Sn2In3Mg2 [P-1]
functional: r2SCAN
bulk modulus B0: 46 GPa

AlCdSbTe [R3m]
functional: r2SCAN+rVV10
bulk modulus B0: 49 GPa